Within DFT-PBEsol, hexagonal SrAg₅ (P6/mmm, #191) is found to have an E_form of -0.18 eV per atom.